DFT results

formula, symmetry, method, result
Hf3Au4Si2, P-62m, r2SCAN meta-GGA, unscreened Drude ħω_p 2.53 eV; smallest principal value of unscreened ħω_p 2.43 eV; energy of the lowest plasmon mode 13.95 eV; solar energy absorption of an opaque layer 49 %; visible light transmittance of a 10 nm film 21 %; bandwidth of hyperbolic dispersion 0.00 eV
MgAuGa, Pnma, r2SCAN meta-GGA, density of states at the Fermi energy 0.30 per eV per atom
AgAuZn3, Pnma, r2SCAN meta-GGA, real part of the dielectric function at 633 nm -22; imaginary part of the dielectric constant at a wavelength of 633 nm 18
Ba2MgAgAu, P4/nmm, r2SCAN meta-GGA, total DOS at the Fermi energy calculated with SOC 0.67 per eV per atom